Computed values

Y₂ZnNi₃ in R3̄m, No. 166 was studied in HISS+SOC, where its calculated band gap equals 0.00 eV.

Pb3SnS4 in C2/m was studied in HSE06, where its calculated band gap equals 0.60 eV.

BAlAs₂ in Pmm2, No. 25 was studied in SCAN+rVV10, where its calculated band gap equals 0.47 eV.

W₂Ti₂S₇Se in P3m1, No. 156 (under biaxial strain of +1.5% in the (0001) plane) was studied in HSE06+D3(BJ), where its calculated band gap equals 0.00 eV.

RbLiZrF₆ in P312, No. 149 (keeping the RbLiTiF₆ lattice) was studied in GW (G0W0 from PBEsol), where its calculated band gap equals 11.10 eV.

WReS₃Se in P3m1, No. 156 was studied in LDA, where its calculated band gap equals 0.00 eV.

CrNi₅ in Cmmm, No. 65 (keeping the WNi₅ lattice) was studied in r2SCAN, where its calculated band gap equals 0.00 eV.

Zr₂VMn in R3̄m, No. 166 (keeping the Zr₂VW lattice) was studied in HSE06, where its calculated band gap equals 0.00 eV.

NbVN₂ in P3m1, No. 156 was studied in HSE06, where its calculated band gap equals 0.00 eV.

Within optB88-vdW, Au3Pd2In in P-6m2 is found to have a calculated band gap of 0.00 eV.

Within r²SCANh, Sr₃BPO₃ in P6₃/mmc, No. 194 is found to have a calculated band gap of 3.08 eV.

PdNiIn in P4/nmm, No. 129 was studied in HSE06, where its calculated band gap equals 0.00 eV.